DFT results

At the rev-vdW-DF2 level, W in place of one Ta atom 4.2 Å below the Si-terminated TaSi2(10-12) surface shows a shortest W–Ta distance of 3.19 Å.